Computed values

According to r²SCAN, Mg2SrSiH2 in P-3m1 has a ρ of 2.41 g/cc. According to r2SCAN, static, by perturbation theory, orthorhombic ZnSiN2 in Pna21 has a static Kurtz–Perry effective NLO coefficient dKP of 1.73 pm/V and a largest zero-frequency second-harmonic coefficient d for co-polarized fields of 2.48 pm/V.